Computed values

Compound & System & Functional & Remark & Result \\
\hline
P42/mnm CrO2(100) on P21/c Pb2O3(10-1) & - & r2SCAN+rVV10 & this method failed a lab check: work of separation & work of separation 1.07 J/m² \\
PtAl$_{2}$ on top of O-terminated diamond (111) & - & r²SCAN & - & interface energy -6.27 J/m² \\
substitutional P at the Al(001)/Si(001) interface, on the Si site & impurity sheet density 0.42×10¹⁴ cm⁻² & r²SCAN & the contact is strongly strained; the reference site may not be converged; an idealized interface; this method failed its lab check & segregation energy (from the interior of Si) -1.21 eV \\
Lu$_{2}$O$_{3}$ (110) (Ia-3)/Ta (110) (Im-3m) & - & r2SCAN+rVV10 & this method missed its lab check & static permittivity of the film along the normal 12.4 \\
BaSe (100) (Fm-3m) on BaTiF$_{6}$ (10-10) (R-3m) & - & r2SCAN+rVV10 with HSE06 band edges & - & valence offset (film less substrate) 5.76 eV; conduction offset (film less substrate) 1.79 eV \\
F-43m YNiSb(110) on Fddd RuAl2(111) & - & r2SCAN+rVV10 with HSE06 band edges & - & valence offset (film less substrate) -0.65 eV; conduction offset (film less substrate) -0.85 eV \\
I-4 InPS4(100) on Pnma GeSe(100) & - & r2SCAN+rVV10 & - & work of separation 0.18 J/m²; shortest distance across 3.28 Å; interface dipole -0.01 eV \\
Cmce CoGe2(110) on F-43m CdS(100) & - & r2SCAN+rVV10 with HSE06 band edges & this method failed a lab check: a barrier's change between two metals on one substrate & electron barrier 0.55 eV; hole barrier 1.56 eV \\
Ti$_{2}$Pd on top of AlSb (110) & - & r2SCAN with HSE06 band edges & this method failed its lab check & electron barrier 0.81 eV; hole barrier 0.76 eV \\
Pb on top of AlGaN$_{2}$ (000-1) & - & r²SCAN & - & interface energy 1.40 J/m² \\
TiS on top of 4H-SiC (0001) & - & r2SCAN with HSE06 band edges & this method failed its lab check & electron barrier -0.32 eV; hole barrier 3.46 eV \\
ErAs (100) (Fm-3m)/KNbO$_{3}$ (100) (Amm2) & - & r2SCAN+rVV10 & this method failed a lab check: work of separation & work of separation 0.59 J/m² \\